Calculated properties

Q: What does a mean-field microkinetic model on optB88-vdW//rev-vdW-DF2 (worse than guessing on published processes) give for thermal ALD of ZrSi2 on Si-terminated ZrSi2(021) (axes c < a < b) from Zr(N(CH3)2)4, then Si2Cl6, then H2 (doses: 10 Pa for 2 s then 100 Pa for 10 s then 100 Pa for 10 s, with 5 s purges) (remark: this model missed its lab check; growth from the precursor alone may be false; the model has no sink for the precursor's carbon, so any that stays limits growth; no growth of ZrSi2, with solid ZrN favoured; that may be false, as this functional puts deposition too far uphill)?
A: The net Si growth per cycle (100 °C) is 0.00 atoms/nm² and the net Zr growth per cycle (100 °C) is 0.00 atoms/nm².

Task: estimate the result of a mean-field microkinetic model on r²SCAN+rVV10//rev-vdW-DF2 (worse than guessing on published processes) for thermal ALD of Ti5Si3 on Si/Ti-terminated Ti5Si3(0001) from Ti(CH3)2Cp2, then SiH3Cl (doses: 10 Pa for 2 s then 100 Pa for 10 s, with 5 s purges) (remark: this model missed its lab check; the model has no sink for the precursor's carbon, so any that stays limits growth; no growth of Ti5Si3, with solid TiC favoured; that may be false, as this functional puts deposition too far uphill).
Answer: net Si growth per cycle (100 °C) 0.00 atoms/nm² and net Ti growth per cycle (100 °C) 0.00 atoms/nm²

Q: What does a mean-field microkinetic model on optB88-vdW//rev-vdW-DF2 (worse than guessing on published processes) give for thermal ALD of TiSi2 on Si/Ti-terminated C54-TiSi2(131) (axes a < b < c) from Ti(N(CH3)2)2Cl2, then SiH2Cl2 (doses: 10 Pa for 2 s then 100 Pa for 10 s, with 5 s purges) (remark: this model missed its lab check; growth from the precursor alone may be false; the model has no sink for the precursor's carbon, so any that stays limits growth; some by-products' volatility is assumed; saturation is unsure, as dense layers rebuild the surface; no growth of TiSi2; that may be false, as this functional puts deposition too far uphill)?
A: The net Si growth per cycle (200 °C) is 0.00 atoms/nm² and the net Ti growth per cycle (200 °C) is 0.00 atoms/nm².

Task: estimate the result of a mean-field microkinetic model on optB88-vdW//rev-vdW-DF2 (worse than guessing on published processes) for TiSi growth by thermal ALD from sequential pulses of TiCl₄ and SiH₃N(CH₃)₂ on Si-terminated TiSi(210) (indexed with b < c < a) (doses: 10 Pa for 2 s then 100 Pa for 10 s, with 5 s purges) (remark: this model missed its lab check; some by-products' volatility is assumed; saturation is unsure, as dense layers rebuild the surface; no growth of TiSi; that may be false, as this functional puts deposition too far uphill).
Answer: net Si growth per cycle (100 °C) 0.00 atoms/nm² and net Ti growth per cycle (100 °C) 0.00 atoms/nm²